DFT results

Calculations on a neutral vacant Si site (Va_Si) (site 1 of 3) in Si3CGe2 (Cm) (36-atom cell, from the pure elements) with DFT-PBEsol yield a defect formation enthalpy ΔHf of 3.15 eV.